Computed values

According to SOGGA, BaCoIn₃ (space group Pm3̄m, no. 221) has an energy of formation of -0.28 eV/atom.

At the rev-vdW-DF2 level, Al3BAs4 (space group R3m) (remark: doubtful: it includes the strain energy of another functional's geometry) shows an energy of formation of -0.22 eV/atom.

At the HSE06 level, LaRhPoO6 (space group P312) shows an energy of formation of -1.59 eV/atom.

At the mBEEF level, TiAgF₆ (space group P1̄, no. 2) (remark: doubtful: it includes the strain energy of another functional's geometry) shows an energy of formation of -2.76 eV/atom.

At the HSE06 level, SrNiCuSi (space group P6₃mc, no. 186) (remark: doubtful: it includes the strain energy of another functional's geometry) shows an energy of formation of -0.39 eV/atom.

At the LDA level, ordered Mg₀.₅Hg₀.₅SnAsP (space group C2, no. 5) shows an energy of formation of -0.15 eV/atom.

According to PBEsol, ordered Ge₀.₅SiSn₀.₅PbC₂ (space group P1, no. 1) has an energy of formation of 0.69 eV/atom.

According to MACE-MPA-0 (machine-learned potential), ordered YNaSTe₀.₅Se₀.₅ (space group Amm2, no. 38) has an energy of formation of -1.60 eV/atom.

According to PET-OMAD-S (machine-learned potential), Rb₂AuLiSe₂ (space group C2/m, no. 12) has an energy of formation of -0.88 eV/atom.

According to PET-OMAD-S (machine-learned potential), ZrCuZn₂ (space group F4̄3m, no. 216) has an energy of formation of -0.24 eV/atom.

According to HSE06, TiSTe (space group P63mc) (remark: doubtful: it includes the strain energy of another functional's geometry) has an energy of formation of -1.15 eV/atom.

As measured, NaNO3 (R-3c) has a formation enthalpy of -466.68 kJ/mol (298 K). At the HSE06 level, NaNO3 (space group R32) shows an energy of formation of -0.94 eV/atom.

At the WC level, NaLuP₂O₆ (space group R3, no. 146) shows an energy of formation of -2.28 eV/atom.

At the LDA level, Mg2Zn5O7 (space group R3m) (remark: doubtful: it includes the strain energy of another functional's geometry) shows an energy of formation of -2.07 eV/atom.

At the LDA+SOC level, La₂AsSe (space group P4/mmm, no. 123) shows an energy of formation of -1.83 eV/atom.

According to r2SCAN+SOC, RaSnCl₆ (space group R3̄, no. 148) has an energy of formation of -1.81 eV/atom.

According to r2SCAN-L, CdMg5S5Se (space group P3m1) has an energy of formation of -1.42 eV/atom.

At the LDA level, NiMoF₆ (space group R3̄, no. 148) (remark: doubtful: it relaxed to a cell whose proportions differ from the given one's by over 8%) shows an energy of formation of -2.51 eV/atom.

According to PET-OMat-S (machine-learned potential), Au₂InSnSb₂ (space group R3m, no. 160) has an energy of formation of -0.09 eV/atom.

At the r²SCAN level, Mg₄GeTe₃S₂ (space group Cm, no. 8) shows an energy of formation of -0.96 eV/atom.

When Ir3Si (I4/mcm) is measured, the formation enthalpy is -36.7 kcal/mol (298 K). According to PBEsol, Ir₃Si (space group I4/mcm, no. 140) has an energy of formation of -0.40 eV/atom.

According to rMS-RPBEl, B₄P₃Sb (space group P3m1, no. 156) has an energy of formation of -0.11 eV/atom.

According to PET-OMat-S (machine-learned potential), NbW₂Ir₃ (space group P4/mmm, no. 123) has an energy of formation of -0.37 eV/atom.

According to r²SCAN, ordered Hf₁.₅Zr₀.₅GaC (space group P3m1, no. 156) has an energy of formation of -0.87 eV/atom.

At the PET-OMAD-S (machine-learned potential) level, TiW (space group Pmm2, no. 25) shows an energy of formation of 0.03 eV/atom.

According to MACE-MPA-0 (machine-learned potential), Ca₂ScNbO₆ (space group Fm3̄m, no. 225) has an energy of formation of -3.11 eV/atom.

According to r²SCAN, CuBSe2 (space group C2/m) has an energy of formation of -0.13 eV/atom.

At the PBEsol level, WIr₂Ga (space group P4/mmm, no. 123) shows an energy of formation of -0.38 eV/atom.

According to PBEsol, PtPdNi₂Si₂ (space group P3m1, no. 156) has an energy of formation of -0.53 eV/atom.

At the r²SCAN level, Ti₃Cr₂Si₂C₇ (space group R3m, no. 160) shows an energy of formation of -0.09 eV/atom.

According to r²SCAN, Na₂MgZrSe₄ (space group P2/m, no. 10) has an energy of formation of -1.52 eV/atom.

According to rVV10, ReSSe (space group C2/m, no. 12) has an energy of formation of -0.13 eV/atom.